[DFT-r2SCAN] YSc2Hf3C5N (P1): electronic density of states near the Fermi level (within about 0.4 eV) = 0.378 states/eV per atom
[DFT-PBEsol] Ba4Hf3TiO11 (P4mm): electronic density of states near the Fermi level (within about 0.4 eV) = 0.285 states/eV per atom, Hill-averaged shear modulus GH = 87.42 GPa, Hill-averaged Young's modulus = 219.7 GPa, ν_VRH = 0.256, polycrystalline longitudinal sound velocity = 5.859 km s⁻¹, S-wave velocity of the polycrystalline material = 3.353 km s⁻¹
[N12] ordered IrCoSi0.75Ge0.25 (Pm): electronic density of states near the Fermi level (within about 0.4 eV) = 0.835 states/eV per atom, near-EF spin polarization = -11.22 %, maximum local spin moment = 0.667 μB
[r2SCAN-L] AgNi8In3 (R3m), at 10 GPa: electronic density of states near the Fermi level (within about 0.4 eV) = 1.003 states/eV per atom
[r2SCAN+D3(BJ)] In3TeS2 (P-3m1): electronic density of states near the Fermi level (within about 0.4 eV) = 0.241 states/eV per atom
[DFT-PBEsol] Ta6MoW4Co (Imm2): electronic density of states near the Fermi level (within about 0.4 eV) = 0.645 states/eV per atom
[DFT-HSE06] PuAl3 (Pm-3m), +4.5% biaxial strain in the (001) plane: electronic density of states near the Fermi level (within about 0.4 eV) = 0.328 states/eV per atom
[WC] ZrTa5C3Ge3 (P3m1): electronic density of states near the Fermi level (within about 0.4 eV) = 0.605 states/eV per atom
[DFT-r2SCAN] Sn5Ge10Pb (P3m1), -1% biaxial strain in the (0001) plane: electronic density of states near the Fermi level (within about 0.4 eV) = 0.106 states/eV per atom, ⟨σ∥⟩ (tension positive) = -1.280 GPa
[DFT-r2SCAN] C14H14N4Se6 (P-1): electronic density of states near the Fermi level (within about 0.4 eV) = 0.129 states/eV per atom
[DFT (LDA)] Ni7AuIn4 (P-6m2): electronic density of states near the Fermi level (within about 0.4 eV) = 0.750 states/eV per atom
[DFT-HSE06] MnRh2Pb4 (P4/mmm) (remark: not the ground state): electronic density of states near the Fermi level (within about 0.4 eV) = 0.491 states/eV per atom, largest normal-mode wavenumber at the simulation cell's Brillouin-zone center = 156.3 cm-1, maximum local spin moment = 4.518 μB
[DFT-PBEsol] Ti3Co5Al4 (Pmm2), +1.5% biaxial strain in the (010) plane: electronic density of states near the Fermi level (within about 0.4 eV) = 0.721 states/eV per atom, near-EF spin polarization = -8.25 %, maximum local spin moment = 0.482 μB, energy relative to the unstrained structure = 4.736 meV/atom, ⟨σ∥⟩ (tension positive) = 3.729 GPa
[DFT-PBEsol] Cr3NbZr2N6 (P3m1), on the lattice of Cr3NbTi2N6: electronic density of states near the Fermi level (within about 0.4 eV) = 0.468 states/eV per atom, near-EF spin polarization = 22.89 %, maximum local spin moment = 2.027 μB
[DFT-PBEsol] BaAg2CuF8 (I-4), at 5 GPa: electronic density of states near the Fermi level (within about 0.4 eV) = 0.287 states/eV per atom, near-EF spin polarization = 30.96 %, maximum local spin moment = 0.511 μB
[DFT-PBEsol] NbPt3S4Se4 (P-6m2): electronic density of states near the Fermi level (within about 0.4 eV) = 0.590 states/eV per atom
[HISS] MnIr3 (Cmcm): electronic density of states near the Fermi level (within about 0.4 eV) = 0.543 states/eV per atom, maximum local spin moment = 4.019 μB
[DFT-r2SCAN] ZrTi2Pd5 (Imm2): electronic density of states near the Fermi level (within about 0.4 eV) = 0.656 states/eV per atom
[rev-vdW-DF2] SiSb2Te4 (R-3m), R-3m order with 20% unlike pairs: electronic density of states near the Fermi level (within about 0.4 eV) = 0.363 states/eV per atom, energy relative to the R-3m ordering with 40% unlike pairs = 20.37 meV/atom
[DFT-r2SCAN] Ti3W3Al2C4 (P3m1), +1.6% uniaxial strain along [0001], other dimensions held: electronic density of states near the Fermi level (within about 0.4 eV) = 0.382 states/eV per atom, energy relative to the unstrained structure = 3.626 meV/atom, σ_uniaxial (tensile > 0) = 5.994 GPa
[DFT-PBEsol] Ba3PtPd8 (R-3m), on the lattice of Ca3PtPd8: electronic density of states near the Fermi level (within about 0.4 eV) = 0.572 states/eV per atom, Hill-averaged shear modulus GH = 52.55 GPa, Hill-averaged Young's modulus = 143.0 GPa, C11 = 243.4 GPa, C12 = 144.1 GPa, C13 = 127.5 GPa
[DFT-PBEsol] Co4Au5 (I4/mmm), no spin: electronic density of states near the Fermi level (within about 0.4 eV) = 2.099 states/eV per atom, energy difference ΔE relative to the calculation started from ferromagnetic (FM) order = 370.2 meV per Co atom
[DFT-r2SCAN] GeAs2 (Pa-3): electronic density of states near the Fermi level (within about 0.4 eV) = 0.340 states/eV per atom
[DFT-r2SCAN] Sc2Pd4ZnIn (C2/m), C2/m order: electronic density of states near the Fermi level (within about 0.4 eV) = 0.516 states/eV per atom, total energy with respect to the R-3m-ordered phase = -2.014 meV/atom